Simulation summary

ferroelectric orthorhombic hafnia | PBE | m<sub>e</sub>*: 1.92 m_0
hexagonal InGaO<sub>3</sub> (P6<sub>3</sub>/mmc, hexagonal), -1.5% [0001] uniaxial strain | LDA | m<sub>e</sub>*: 0.19 m_0